Simulation summary

lanthanum manganese chromium oxide (LaMn3Cr4O12) [Im-3]
functional: r²SCAN+U
mean on-site interatomic force constant (IFC) for La: 194 N/m
mean on-site interatomic force constant (IFC) for Mn: 293 N/m
mean on-site interatomic force constant (IFC) for Cr: 368 N/m
mean on-site interatomic force constant (IFC) for O: 227 N/m

Ti-Tc compound TiTc [Pm-3m]
functional: r²SCAN
mean on-site interatomic force constant (IFC) for Ti: 165 N/m
mean on-site interatomic force constant (IFC) for Tc: 186 N/m